DFT results

crystal, space group, case, functional, remark, result
4H-SiC, P63mc, "Ta on Si's site, on the quasi-cubic site of Si, net spin 1 μB at charge 0 and 2 μB at charge -1", HSE06, such values missed their lab check, emission linewidth at 0 K for hole capture by the -1 charge state 0.31 eV
coincidence interface of B20 CoSi(001) with Ti(0001), -, "matched at 6:15 surface cells, rotated by 0°, Ti strained by 3.4% and -0.5%", RPBE, "the same calculation in r2SCAN missed its lab check; an idealized interface; the partner is strained, as a thick film wouldn't be; the partner has distorted; the interface was relaxed in a higher electronic state; its electronic or magnetic state is unsure", adhesion work 3.44 J/m^2
underdense amorphous InGaZnO4 of density 5.53 g/cm³, -, "O atom (bonded to 1 In, 2 Ga and 1 Zn; 3.99 Å from the defect) at interstitial H (charge +1; as a hydroxyl; nearest metals Zn at 2.4 Å, Zn at 2.4 Å, Zn at 2.4 Å, Ga at 2.4 Å and In at 2.7 Å)", r2SCAN, "not checked against measurements; a learned potential made the glass; without the cell's charged background, about 0.2 eV higher per unit of positive charge; with the core hole its sign may differ", O 1s BE shift (initial state only) vs. mean O BE of the defect-free film 0.20 eV; initial-state O 1s core-level binding energy shift relative to the same atom in the defect-free structure 0.05 eV
Cr adatom on free-standing single-layer hexagonal BN with a four-atom vacancy (one N plus its three nearest neighbours) whose 6 rim atoms are singly H-terminated, -, -, RPBE on r2SCAN+rVV10 geometries, not checked against measurements, out-of-plane migration barrier through the layer from the landing site 1.17 eV
perovskite phase of SrZrO3, -, "(110) film at -2% biaxial strain, space group Pnma, pseudocubic axes a ≤ b, single domain at 0 K and fixed strain", PBEsol, not checked against measurements, minimum principal static relative permittivity 28.1; middle eigenvalue of ε_static 30.2; largest principal static dielectric constant 36.1
non-crystalline SiO2 of normal mass density from a bond-switching simulation, -, "reaction Si-O + HF → Si-F + H-O of one molecule with one Si-O bond, at one 1.62 Å bond picked for a low transition state, with the attacked Si bonded to 4 O, and the leaving O to 2 Si at an angle of 122° to the bond", r2SCAN+rVV10, the glass is a bond-switching model; the attacked bond doesn't fully break, ZPE correction to the barrier measured from the separated reactants (free gas and empty glass) -0.02 eV; ZPE correction to the reaction energy (from the gas-phase molecule and pristine glass) 0.12 eV
Ru, #194, "suspended (10-10)-oriented film, 1.88 nm in thickness,, 16 atomic layers, both faces Ru-terminated and cut 0.78 Å above the next layer, 300 K, current along [1-210]", PBEsol on rescaled r2SCAN geometries, not checked against measurements; functionals differ widely on its moments, ballistic conductance normalised to width 31.5 G₀/nm; Sharvin conductance per unit cross section GSh/A 1.31 ×10¹⁵ S/m²; bulk-normalized ballistic conductance per area 0.890; CRTA conductivity divided by the bulk value at identical τ 0.678; ratio of majority-spin to total ballistic conductance 50 %
the product complex of the gas-phase silylation MoOF4 + SiH4 → MoO(SiH3)F3 + HF, -, singlet, PBE0-D3(BJ)//ωB97X-D3(BJ), not checked against measurements, "H_rel (298 K, separated reactants as zero) 66.2 kJ mol⁻¹"
gas-phase dissociative ionization e⁻ + ZnCl2(py) → ZnCl(py) + Cl⁺ + 2 e⁻, -, py: pyridine, PBE0-D3(BJ)//ωB97X-D3(BJ), not checked against measurements, minimum energy thermochemically required for the reaction at 0 K 17.67 eV
decomposition of chemisorbed or physisorbed SiHI2 to surface-bound SiI2 and H on Co/Si-terminated CoSi(100), -, -, RPBE//rev-vdW-DF2, not checked against measurements, energy of reaction with all species adsorbed separately -0.06 eV
TiSi2, Fddd, Br trapped at a vacancy of Si, r2SCAN+rVV10 on rescaled r2SCAN geometries, not checked against measurements, log10 of the vacancy concentration per host atom required to trap 50% of the Br at 100 °C -66.4; log10 of the vacancy concentration per host atom required to trap 50% of the Br at 400 °C -36.9; log10 of the vacancy concentration per host atom required to trap 50% of the Br at 800 °C -23.2
In-Ga-O in the amorphous phase (In:Ga at. ratio 2:1), -, "O atom (bonded to 3 In and 1 Ga; to 4 In without the defect; 3.58 Å from the defect) at interstitial H (charge +1; as a hydroxyl; nearest metals Ga at 2.5 Å, Ga at 2.6 Å, In at 2.7 Å, In at 2.8 Å and In at 2.9 Å)", LAK on r2SCAN geometries, such values missed their lab check; a learned potential made the glass, ¹⁷O QCC (C_Q) -2.02 MHz
CHCHCC* → CHCHC* + C* on the Mo/N-terminated β-Mo2N(001) surface, -, -, RPBE//rev-vdW-DF2, not checked against measurements, energy of reaction with all species adsorbed separately -0.31 eV
"transfer of CH2CHCCH2 from adsorbed Ir(CH2CHCCH2) to the Ir(111) surface, leaving an Ir adatom", -, -, harmonic transition-state theory on rev-vdW-DF2, this method missed its lab check on barriers, log10 of the rate constant of the forward reaction in s⁻¹ at 200 °C 7.4; log10 of the rate constant of the forward reaction in s⁻¹ at 300 °C 8.3; log10 of the rate constant of the forward reaction in s⁻¹ at 400 °C 8.9; log10 of the backward rate constant in site⁻¹ s⁻¹ at 300 °C and unit coverages 8.1
Si(100)-(2×1):Br with one Br on each dimer atom, -, "etch step Br2(g) → Br (held as an anion, near the surface but with no covalent bond to it) + Br (on its neighbour Si and the site's own Si), with the surface's Si-Si (the named bond) parted (the first reaction of Br2 near the Si-Si back bond of (*Si)2SiBr2; once the site has reacted with 1 Br2), 1.18 nm² cell", transition-state theory on HSE06-D3(BJ)//r2SCAN+rVV10 with a ωB97M-V cluster correction, r2SCAN+rVV10 missed its lab check on barriers; another bond may react more easily; includes the strain of a crowded layer; one ligand starts as a bridge to another atom, "log10 of the rate per vacant site in s⁻¹ for barrier crossing from the gas phase, 1 Torr and 25 °C -22.7; log10 of the rate per vacant site in s⁻¹ for barrier crossing from the gas phase, 1 Torr and 250 °C -12.1; log10 of the rate per vacant site in s⁻¹ for barrier crossing from the gas phase, 1 Torr and 600 °C -6.3; base-10 logarithm of the forward rate constant in s⁻¹ at 25 °C, with the adsorbed state as the initial state -15.7; base-10 logarithm of the forward rate constant in s⁻¹ at 250 °C, with the adsorbed state as the initial state -3.8"
trigonal Te, P3121, Si on Te's site, r2SCAN+rVV10, -, "dNN(Si–Te) at q = 0 2.57 angstrom; Si off-site displacement, q = 0 0.50 angstrom; dNN(Si–Te) at q = -2 2.65 angstrom; Si off-site displacement, q = -2 0.09 angstrom"